Computed values

| compound | space group | system | method | remark | result | experiment |
|---|---|---|---|---|---|---|
| layered hexagonal phase of AlN containing zinc at 16.7% and titanium at 16.7% of the cation sites, constrained to stay flat | - | clamped to the wurtzite phase's (0001) plane at -3% biaxial strain, one quasi-random Al32Zn8Ti8N48 cell | r2SCAN meta-GGA | not checked against measurements | lattice constant a 3.073 Å; lattice constant c 4.810 Å | - |
| BeSe | F-43m | - | DFT (PBEsol) | - | lattice constant a 5.135 Å | a = 5.139 Å (sphalerite, 298 K) |
| layered hexagonal phase of AlN containing magnesium at 16.7% and hafnium at 16.7% of the cation sites, constrained to stay flat | - | clamped to the wurtzite phase's (0001) plane at -3% biaxial strain, one quasi-random Al32Mg8Hf8N48 cell | r2SCAN+rVV10 | not checked against measurements | lattice constant a 3.139 Å; lattice constant c 4.707 Å | - |
| layered hexagonal phase of Al₀.₇₅Sc₀.₂₅N containing magnesium at 8.33% and silicon at 8.33% of the cation sites, constrained to stay flat | - | stress-free, one quasi-random Al28Sc12Si4Mg4N48 cell | DFT (PBEsol) | not checked against measurements | lattice constant a 3.409 Å; lattice constant c 4.240 Å | - |
| B1-phase AlN with B occupying 4.17% and Y occupying 4.17% of cation sites | - | stress-free, one quasi-random Al44B2Y2N48 cell | r2SCAN meta-GGA | not checked against measurements | lattice constant a 4.097 Å | - |
| layered hexagonal (held flat) AlN with Mg on 8.33% of the cation sites and Si on 8.33% of the cation sites | - | clamped to the wurtzite phase's (0001) plane at +2% biaxial strain, one quasi-random Al40Mg4Si4N48 cell | DFT (PBEsol) | not checked against measurements | lattice constant a 3.181 Å; lattice constant c 4.302 Å | - |
| layered hexagonal phase of GaN containing magnesium at 8.33% and hafnium at 8.33% of the cation sites, constrained to stay flat | - | clamped to the wurtzite phase's (0001) plane at -2% biaxial strain, one quasi-random Ga40Mg4Hf4N48 cell | r2SCAN+rVV10 | not checked against measurements | lattice constant a 3.164 Å; lattice constant c 5.191 Å | - |
| wurtzite Zn₀.₆₇Mg₀.₃₃O:Na (8.33% of cation sites) with compensating O vacancies (4.17% of O sites) | - | stress-free, one quasi-random Zn28Mg16Na4O46 cell | r2SCAN meta-GGA | not checked against measurements | lattice constant a 3.280 Å; lattice constant c 5.195 Å | - |
| RP-structured Ba₅Hf₄O₁₃ | - | stress-free, space group I4/mmm, the ideal Ruddlesden-Popper cell's axes a ≤ b | DFT (PBEsol) | its symmetry isn't settled | lattice constant a 4.158 Å; lattice constant b 4.158 Å; lattice constant c 38.257 Å; volume per formula unit 330.72 Å³ | - |
| tungsten carbide | P6̄m2 | WC-type structure, under a constant hydrostatic tension of 2 GPa | DFT (PBEsol) | - | lattice constant a 2.905 Å; lattice constant c 2.832 Å | WC (WC type, P-6m2) at ambient pressure: a = 2.9, c = 2.828 Å |
| LaLuO₃ perovskite | - | (111) film at +2% biaxial strain, space group P21/c, pseudocubic axes a ≤ b ≤ c | r2SCAN+rVV10 | not checked against measurements | lattice constant a 4.160 Å; lattice constant b 4.160 Å; lattice constant c 4.211 Å; volume per formula unit 72.78 Å³; mean bond angle at the anions that join octahedra 142.9 degrees; largest deviation of a cell angle from 90° 2.0 degrees | - |
| YPt2Si2 | I4/mmm | - | DFT (PBEsol) | the lattice has imaginary phonons at 295 K in one or more functionals | lattice constant a 4.1208 Å; lattice constant c 9.8831 Å | - |
| In-doped BaZrO₃ perovskite with 1 In on Zr sites and 1 interstitial hydrogen per 8 f.u. | - | lowest arrangement found, stress-free, space group Pm, pseudocubic axes a ≤ b ≤ c | DFT (PBEsol) | not checked against measurements | lattice constant a 4.162 Å; lattice constant b 4.196 Å; lattice constant c 4.207 Å; volume per formula unit 73.46 Å³; mean bond angle at the anions that join octahedra 170.5 degrees; largest deviation of a cell angle from 90° 0.4 degrees | - |
| Ruddlesden-Popper Sr₄Ti₃O₁₀ with 2 Ti replaced by Hf per 2 formula units | - | lowest arrangement found, stress-free, space group P21/c, the ideal Ruddlesden-Popper cell's axes a ≤ b | DFT-LDA | not checked against measurements; the Ruddlesden-Popper cell can't hold tilts that may lower it | lattice constant a 3.898 Å; lattice constant b 3.898 Å; lattice constant c 28.205 Å; volume per formula unit 214.27 Å³; mean bond angle at the anions that join octahedra 169.0 degrees; largest deviation of a cell angle from 90° 0.1 degrees | - |
| zinc blende GaN with Li on 12.5% of the cation sites and Si on 25% of the cation sites | - | stress-free, one quasi-random Ga30Si12Li6N48 cell | r2SCAN+rVV10 | not checked against measurements | lattice constant a 4.401 Å | - |
| layered hexagonal phase of GaN containing lithium at 8.33% and phosphorus at 8.33% of the cation sites, constrained to stay flat | - | stress-free, one quasi-random Ga40Li4P4N48 cell | DFT-LDA | not checked against measurements | lattice constant a 3.266 Å; lattice constant c 4.566 Å | - |